First-principles data

- rhombohedral As2 Ba1 Pb2 [R-3m, No. 166]: vdW-DF3-opt2 formation enthalpy -0.58 eV per atom
- EuRhAsF [P4/nmm], (001) surface: r2SCAN meta-GGA surface energy 1.01 J/m^2
- Cs2MgGeTe4 [Fddd]: HSE06 hybrid DFT theoretical Eg^dir 1.37 eV, theoretical E_gap with SO coupling 1.20 eV
- trigonal Cd1 Mg2 O3 [P-3m1, No. 164]: r2SCAN+rVV10 ρ 5.55 g cm⁻³, energy above the convex hull of competing phases 55 meV per atom, cohesive energy per atom 4.65 eV per atom
- Zr7C3S6 [P-31m]: r2SCAN meta-GGA theoretical Eg 0.00 eV
- tetragonal Pd1 Re4 Ta2 Ti3 [P4/mmm, No. 123]: r2SCAN meta-GGA formation enthalpy -0.51 eV per atom
- SnNb6O16 [C2/c]: r2SCAN meta-GGA formation enthalpy -2.77 eV per atom
- trigonal Ga4 Ge6 Mg3 N14 [P3, No. 143]: a learned potential, on a structure that the potential relaxed and DFT didn't volume of the MLFF-optimized structure without DFT optimization 11.75 Å3/atom, energy of formation ΔEf from a machine-learned interatomic potential at the geometry optimized with that potential rather than DFT -0.527 eV per atom, ΔE_MLIP vs. competing phases (MLIP-relaxed, not DFT-relaxed) 43 meV per atom